Calculated properties

- entrance complex for the Rh(CO)₄ + HBr abstraction channel of the gas-phase Br + RhH(CO)₄ reaction, in the doublet electronic state: ωB97X-D3(BJ) length of the Rh–H bond that is cleaved in the reaction 1.56 angstrom, Mayer bond order (MBO) of the Rh–H bond cleaved during the reaction 0.84, Br–H separation for the bond created by the reaction 3.11 angstrom, Mayer bond order of the Br–H bond formed in the reaction 0.00
- insertion RhH(CO)₄(g) + GeH₂(g) → Rh(GeH₃)(CO)₄(g): ωB97X-D3(BJ) Rh–H bond distance (reacting bond, first reactant) 1.58 angstrom, MBO of the reacting Rh–H bond in reactant 1 0.78, q(Rh) (Hirshfeld, reactant 1) 0.16 e